First-principles data

## (Mg, V)-codoped AlN in the rocksalt structure (25% and 12.5% of cation sites, respectively), fully relaxed Al$_{30}$Mg$_{12}$V$_{6}$N$_{48}$ supercell, one special quasi-random structure
DFT (LDA) results
remark: the same calculation in HSE06 missed its lab check
calculated energy band gap (counting any defect levels): 0.61 eV